crystal  system  method  remark  Fe 2p3/2 binding energy (referenced to the vacuum level of the adsorbate-free surface, calibrated to one measured line) [eV]
α-cristobalite SiO2(101) with 4.9 single silanols per nm²  Fe atom (in C5H5FeO3; bonded to 3 C, and to 2 O of the surface) of the adsorbed product of the step O-Fe(C5H5)* + O3 → O-Fe(C5H5O3)* (earlier: FeCp2 binds at O-H and loses Cp as CpH), coverage 0.61 per nm²  r2SCAN ΔSCF on r2SCAN+rVV10 geometries  its lab check passed, but had no case like this; its calibration, in a metal, may not carry over; the product may have lower forms; less sure, as electrons probably drifted into a level that the hole pulls down; about the mean of a spin-split line; less sure for a transition metal in a compound  714.25